Computed values

tetragonal Ag₃Ge₅As₄P₂ in #121; r²SCAN; net magnetization: 0.0 μB/atom